Calculated properties

r2SCAN molecular dynamics predicts that the recoil ejection of Al from the surface of clean RuAl(110) (kick along the outward normal to the Al atom, which has 6 Al-Ru and 4 Al-Al bonds to the surface and lies 0.01 Å below the highest atom, 1.00 nm² cell at 0 K, one trajectory after a recoil of 7.821 eV) has an upward displacement of the Al atom at 67.28 fs of 3.57 Å, an upward displacement of the Al atom at 80.96 fs of 4.01 Å and an upward displacement of the Al atom at 100.01 fs of 4.54 Å.